[MACE-MPA-0+D3(BJ) (machine-learned potential)] ordered Sr₀.₂₅Ca₀.₇₅O (space group C2/m), (010) surface plane, slab thickness = 6.9 Å: surface energy γ = 1.61 J/m2
[PET-OMat-S (machine-learned potential)] AsBrCrCu (space group R3m): incompressibility = 51 GPa
[PBE+D3(BJ)] ordered CdS₀.₅Se₀.₅ (space group P3m1), (11-20) surface plane, slab thickness = 6.4 Å (remark: doubtful: it includes the strain energy of another functional's geometry): surface energy γ = 0.46 J/m2
[PBEsol] AsCa₂Cl (space group P3m1), Ag atom occupying a Ca lattice site (AgCa) (6-fold site), biaxially strained by +1.5% in the ordered crystal's own (0001) plane, 1 out of 18: cell length a = 4.377 Å, c lattice constant = 7.215 Å, mean dopant–neighbour distance over the 6 closest atoms = 2.853 Å, lattice volume change on a per-atom basis = 0.833 %
[RPBE] BCsNa₂O₃, (100) slab, approximately 9 Å thick: electron affinity χ = 2.13 eV
[AM05] CoNi (space group R-3m), (10-10) surface plane, slab thickness = 3.5 Å: vacuum work function = 4.30 eV
[PBEsol] chalcopyrite GaP₀.₅As₀.₅: cell length a = 5.548 Å, c lattice constant = 11.09 Å, mass per unit volume = 4.777 g/cc, average nearest-neighbour interatomic distance = 2.382 Å, minimum atomic pair distance r_min = 2.362 Å
[PET-MAD-S 1.6 (machine-learned potential)] fcc indium metal, (001) surface plane, slab thickness = 9.6 Å: surface energy γ = 0.40 J/m2; vs measured: In (phase not stated): mean surface energy = 0.674 J/m² (high temperature, printed temperature unit doubtful)
[LDA] FeMnTe₂ (space group P-3m1), (10-10) surface plane, slab thickness = 3.5 Å: vacuum work function = 4.77 eV
[PBEsol] InO₄ScZn (space group R3m), (11-20) surface plane, slab thickness = 5.1 Å: surface energy γ = 1.19 J/m2
[PBEsol] SSe₅Sn₃, two-dimensional structure (remark: doubtful): IP = 6.10 eV
[PBEsol] Ag (space group Fm-3m): DOS within ~0.4 eV of EF = 0.293 states/eV per atom